Computed values

L12 TiRh3 was studied in LDA (remark: doubtful: it includes the strain energy of another functional's geometry), where its formation energy equals -0.64 eV/atom. Within r2SCAN, Ba2Ir3Pt (space group R-3m) is found to have a formation energy of -0.33 eV/atom. NbMo2Al (space group P4/mmm) was studied in RPA@r2SCAN, where its formation energy equals -0.08 eV/atom. Within PBEsol, MgAgHf2Zr2Pd2 (space group P4mm) (2 + 2 superlattice) is found to have a formation energy of -0.41 eV/atom. Within PBEsol, ZrTiPt2Ni2Cd2 (space group P-4m2) (2 + 2 superlattice) is found to have a formation energy of -0.46 eV/atom. Ba2TaNbO6 (space group P4/mmm) (1 + 1 superlattice) was studied in MACE-MPA-0 (machine-learned potential), where its formation energy equals -2.96 eV/atom. Ti2HfTaC2N2 (space group Cm) (1 + 1 superlattice) was studied in HSE06 (remark: doubtful: it includes the strain energy of another functional's geometry), where its formation energy equals -1.31 eV/atom. SrGeN (space group P4/nmm) was studied in PBEsol, where its formation energy equals -0.66 eV/atom.